Computed values

When the gas-phase dissociative electron attachment e⁻ + TiHF2 → TiHF + F⁻ is calculated with B2GP-PLYP-D3(BJ)//ωB97X-D3(BJ) (remark: not checked against measurements), the minimum energy thermochemically required for the reaction at 0 K is 3.02 eV.